Q: What does r²SCAN+rVV10 give for the reaction MoCl5 → MoCl4* + Cl* at a full inhibitor layer of aniline (bound by aniline + OH* → C6H6N* + H2O; 3.3 per nm²) on hydroxylated hexagonal La2O3(0001), with 10.0 OH per nm² (1.20 nm² cell) (remark: an unconfirmed saddle; other bonds change too; the inhibitors move aside, over an unknown barrier; the slab has a lower form; the surface has many forms, and lower ones may exist)?
A: The net Bader charge of the reacting La atom at the TS is 2.11 e, the net Bader charge of the reacting O atom at the TS is -1.31 e, the net Bader charge of the reacting Mo atom at the TS is 1.87 e and the net Bader charge of the reacting Cl atom at the TS is -0.64 e.